## V2W (P-3m1)
DFT-r2SCAN results
density of states within about 0.4 eV of the Fermi level: 1.126 states/eV per atom

## W3Ta8Mo (Immm)
DFT-r2SCAN results
density: 16.89 g/cm³
mean distance to the nearest neighbour: 2.793 Å
lattice constant a: 4.598 Å
lattice constant b: 6.511 Å
lattice constant c: 13.76 Å
mean distance from Mo to its 8 nearest neighbours: 2.784 Å

## Ag3ScIn2Te6 (C2)
r2SCAN+D3(BJ) results
volume: 33.4 Å³ per atom

## ScSF (P4/nmm)
DFT-r2SCAN results
lowest optical phonon at the zone centre (negative if imaginary): 148.5 cm⁻¹

## SbGa3NAs3 (Pm)
DFT-PBEsol results
bulk modulus: 61 GPa

## Mg4ZnCu3 (P4/mmm)
DFT-PBEsol results
lowest optical phonon at the zone centre (negative if imaginary): 37.88 cm⁻¹
resistivity from phonons at 300 K (in the basal plane): 5.648 μΩ cm
resistivity from phonons at 300 K (along c): 5.783 μΩ cm
electron-phonon coupling constant λ: 0.331
electrons' mean free path at 300 K: 16.87 nm

## RbScO2 (P6_3/mmc), -1% [1-100] uniaxial strain
DFT-PBEsol results
lowest optical phonon at the zone centre (negative if imaginary): 70.06 cm⁻¹
mean electronic relative permittivity: 4.126
long-wavelength refractive index (mean over directions): 2.031

## CuCN (R3m)
r2SCAN+D3(BJ) results
remark: doubtful: it relaxed to a cell whose proportions differ from the given one's by over 8%
lowest optical phonon at the zone centre (negative if imaginary): 171.5 cm⁻¹